1. YNiSb (P63/mmc): r2SCAN meta-GGA Y 4d partial density of states at the Fermi level per eV per Y atom 0.75, Ni 3d partial density of states at the Fermi level per eV per Ni atom 0.20, Sb 5s partial density of states at the Fermi level per eV per Sb atom 0.002, Sb 5p partial density of states at the Fermi level per eV per Sb atom 0.11
2. Mg8Ag2Al (Imm2): r2SCAN meta-GGA Ag 4d partial density of states at the Fermi level per eV per Ag atom 0.020, Al 3p partial density of states at the Fermi level per eV per Al atom 0.50
3. Ag7Au5 (C2/m): r2SCAN meta-GGA Ag 4d partial density of states at the Fermi level per eV per Ag atom 0.042, Au 5d partial density of states at the Fermi level per eV per Au atom 0.069
4. La12AgIn3 (P4/mmm): r2SCAN meta-GGA La 5d partial density of states at the Fermi level per eV per La atom 1.19, La 4f partial density of states at the Fermi level per eV per La atom 0.11, Ag 4d partial density of states at the Fermi level per eV per Ag atom 0.097, In 5s partial density of states at the Fermi level per eV per In atom 0.012, In 5p partial density of states at the Fermi level per eV per In atom 0.51